Compound & Space group & Case & Theory & Result \\
\hline
B$_{2}$Ir$_{3}$Sr & P6/mmm & - & HSE06 & density of electronic states g(E) within roughly 0.2 eV on either side of the Fermi level 0.124 states/eV per atom; isotropic shear modulus μ (Hill approximation) 148.4 GPa; Hill Young's modulus E$_{H}$ 369.4 GPa; elastic constant C$_{11}$ 435.0 GPa; elastic constant C$_{12}$ 149.3 GPa; elastic constant C$_{13}$ 121.9 GPa \\
RuSn$_{2}$ & I4/mcm & +1.6% biaxial strain parallel to (100), zero out-of-plane strain & HSE06 & density of electronic states g(E) within roughly 0.2 eV on either side of the Fermi level 0.472 states/eV per atom; strain energy E$_{s}$ 9.699 meV per atom; average in-plane stress (tensile positive) 4.849 GPa \\